DFT results

When Mn7Pd (space group Im-3m) is calculated with HSEsol, the stiffness matrix element C44 is 83.80 GPa, the highest spin magnetic moment among all atomic sites is 4.282 Bohr magnetons, the VRH Poisson's ratio is 0.267, the polycrystalline longitudinal sound velocity is 4.854 km s⁻¹, the polycrystalline transverse sound velocity is 2.738 km s⁻¹ and the ΘD (elastic) is 357.5 K.
When Ru2CoAl3 (space group P4/mmm) is calculated with SevenNet-l3i5 (machine-learned potential), the stiffness matrix element C44 is 73.71 GPa, the VRH Poisson's ratio is 0.329, the polycrystalline longitudinal sound velocity is 6.532 km s⁻¹, the polycrystalline transverse sound velocity is 3.301 km s⁻¹ and the ΘD (elastic) is 470.0 K.
When In2Ga3N5 (space group I-4m2) is calculated with GFN1-xTB (tight binding), the stiffness matrix element C44 is 52.91 GPa, the VRH Poisson's ratio is 0.298, the calculated Vickers hardness (empirical relation) is 6.347 GPa, the polycrystalline longitudinal sound velocity is 4.995 km s⁻¹, the polycrystalline transverse sound velocity is 2.680 km s⁻¹ and the ΘD (elastic) is 365.9 K.
When MnNi2CuN (space group P4/mmm) is calculated with MACE-MPA-0 (machine-learned potential) (remark: not the ground state), the stiffness matrix element C44 is 75.69 GPa, the VRH Poisson's ratio is 0.295, the polycrystalline longitudinal sound velocity is 6.101 km s⁻¹, the polycrystalline transverse sound velocity is 3.288 km s⁻¹ and the ΘD (elastic) is 492.9 K.
When LiCaAs (space group P-6m2) is calculated with PET-OMat-S (machine-learned potential), the stiffness matrix element C44 is 15.73 GPa, the VRH Poisson's ratio is 0.239, the polycrystalline longitudinal sound velocity is 4.975 km s⁻¹, the polycrystalline transverse sound velocity is 2.915 km s⁻¹ and the ΘD (elastic) is 344.9 K.
When Ba2ZnO2ClBr (space group I4mm) is calculated with SevenNet-l3i5+D3(BJ) (machine-learned potential), the stiffness matrix element C44 is 19.59 GPa, the VRH Poisson's ratio is 0.284, the polycrystalline longitudinal sound velocity is 3.899 km s⁻¹, the polycrystalline transverse sound velocity is 2.143 km s⁻¹ and the ΘD (elastic) is 256.4 K.
We ran PBEsol on Gd3GaO (space group Pm-3m) (remark: not the ground state) and found that its stiffness matrix element C44 is 42.06 GPa, its highest spin magnetic moment among all atomic sites is 6.893 Bohr magnetons, its VRH Poisson's ratio is 0.258, its polycrystalline longitudinal sound velocity is 4.146 km s⁻¹, its polycrystalline transverse sound velocity is 2.369 km s⁻¹ and its ΘD (elastic) is 285.3 K.
We ran PET-MAD-S 1.6 (machine-learned potential) on K2MgGeS4 (space group I-42m) and found that its stiffness matrix element C44 is 12.55 GPa, its ω_max(Γ) of the simulation cell is 393.0 cm^-1, its VRH Poisson's ratio is 0.259, its polycrystalline longitudinal sound velocity is 4.397 km s⁻¹, its polycrystalline transverse sound velocity is 2.507 km s⁻¹ and its ΘD (elastic) is 287.8 K.
When Cd3BeS3Te (space group P3m1) is calculated with PET-OMAD-S (machine-learned potential), the stiffness matrix element C44 is 12.96 GPa and the VRH Poisson's ratio is 0.414.
When Cs2NaRhCl6 (space group Fm-3m) is calculated with PBEsol, the stiffness matrix element C44 is 11.83 GPa, the VRH Poisson's ratio is 0.268, the polycrystalline longitudinal sound velocity is 3.312 km s⁻¹, the polycrystalline transverse sound velocity is 1.865 km s⁻¹ and the ΘD (elastic) is 207.4 K.
We ran PET-OMat-S (machine-learned potential) on Cd5S2Se2Te (space group R3m) and found that its stiffness matrix element C44 is 28.10 GPa, its VRH Poisson's ratio is 0.317, its polycrystalline longitudinal sound velocity is 3.797 km s⁻¹, its polycrystalline transverse sound velocity is 1.964 km s⁻¹ and its ΘD (elastic) is 228.6 K.
We ran r2SCAN on wurtzite boron monoarsenide (space group P63mc) and found that its stiffness matrix element C44 is 115.6 GPa, its ω_max(Γ) of the simulation cell is 721.0 cm^-1, its VRH Poisson's ratio is 0.132, its polycrystalline longitudinal sound velocity is 7.936 km s⁻¹, its polycrystalline transverse sound velocity is 5.166 km s⁻¹ and its ΘD (elastic) is 704.9 K. When BAs (cubic, F-43m) is measured, the Poisson's ratio is 0.22. When BAs (zincblende, F-43m) is measured, the Debye temperature is 800 K.